{"formula": "Ga2AlN2Sb", "sg": "Imm2", "xc": "r²SCAN", "mass per unit volume [g/cm3]": 4.891, "avg. NN distance rNN [angstrom]": 2.053, "cell length a [angstrom]": 3.097, "b lattice parameter [angstrom]": 3.213, "lattice parameter c [angstrom]": 21.58, "mean distance between the antimony site and the 4 closest atoms [angstrom]": 2.935}
{"formula": "Pb6Si3C", "sg": "R3m", "xc": "r²SCAN", "mass per unit volume [g/cm3]": 7.438, "avg. NN distance rNN [angstrom]": 2.603, "cell length a [angstrom]": 4.336, "lattice parameter c [angstrom]": 55.10, "mean distance between the Pb site and its first-shell neighbors [angstrom]": 2.717}
{"formula": "FeCo2B4", "sg": "Immm", "xc": "r²SCAN", "mass per unit volume [g/cm3]": 6.776, "avg. NN distance rNN [angstrom]": 1.901, "cell length a [angstrom]": 2.930, "b lattice parameter [angstrom]": 2.951, "lattice parameter c [angstrom]": 12.30, "mean distance between the iron site and the 12 closest atoms [angstrom]": 2.285}
{"formula": "Pb7Se5Te2", "sg": "R3m", "xc": "r²SCAN", "mass per unit volume [g/cm3]": 6.199, "avg. NN distance rNN [angstrom]": 2.901, "cell length a [angstrom]": 4.260, "lattice parameter c [angstrom]": 107.4, "mean distance between the lead site and the 4 closest atoms [angstrom]": 3.071}